[r2SCAN] CoAl (space group Pm-3m), [111] tensile test at a constant confining pressure of 8 GPa, other stresses relaxed, stress and strain measured from the hydrostatically compressed state (remark: run without spin, though a magnetic state lies lower at the highest stress): ΔH at tensile strain ε = 1% = 1.3 meV atom⁻¹, ΔH at tensile strain ε = 2.5% = 8.3 meV atom⁻¹, ΔH at tensile strain ε = 5% = 31.2 meV atom⁻¹, ΔH at tensile strain ε = 7.5% = 65.4 meV atom⁻¹, ΔH at tensile strain ε = 10% = 108.2 meV atom⁻¹, ΔH at tensile strain ε = 12.5% = 157.3 meV atom⁻¹
[r2SCAN] NbAl3 (space group I4/mmm), D022 structure, under a constant hydrostatic pressure of 8 GPa, in tension along [100], other stresses relaxed, stress and strain counted from the hydrostatic state (remark: past the first instability in r2SCAN): ΔH at tensile strain ε = 15% = 221.3 meV atom⁻¹, ΔH at tensile strain ε = 16.2% = 252.0 meV atom⁻¹, ΔH at tensile strain ε = 17.5% = 269.2 meV atom⁻¹
[r2SCAN] ZrN (space group Fm-3m), [111] tensile test under a steady hydrostatic tensile preload of 2 GPa, otherwise free to deform, stress and strain zeroed after preloading: ΔH at tensile strain ε = 15% = 258.5 meV atom⁻¹, ΔH at tensile strain ε = 17.5% = 347.5 meV atom⁻¹
[r2SCAN] InAs (space group F-43m), [100] tensile test at a constant confining pressure of 4 GPa, other stresses relaxed, stress and strain measured from the hydrostatically compressed state: ΔH at tensile strain ε = 1% = 0.4 meV atom⁻¹, ΔH at tensile strain ε = 2.5% = 2.7 meV atom⁻¹, ΔH at tensile strain ε = 5% = 11.1 meV atom⁻¹, ΔH at tensile strain ε = 7.5% = 25.7 meV atom⁻¹, ΔH at tensile strain ε = 10% = 46.6 meV atom⁻¹, ΔH at tensile strain ε = 12.5% = 74.3 meV atom⁻¹
[PBEsol] Co (space group P63/mmc), [0001] tensile test at a constant confining pressure of 4 GPa, other stresses relaxed, stress and strain measured from the hydrostatically compressed state (remark: past the first instability in PBEsol): ΔH at tensile strain ε = 12.5% = 162.7 meV atom⁻¹, ΔH at tensile strain ε = 15% = 220.8 meV atom⁻¹, ΔH at tensile strain ε = 17.5% = 282.8 meV atom⁻¹, ΔH at tensile strain ε = 20% = 347.5 meV atom⁻¹, ΔH at tensile strain ε = 22.5% = 413.6 meV atom⁻¹, ΔH at tensile strain ε = 25% = 480.3 meV atom⁻¹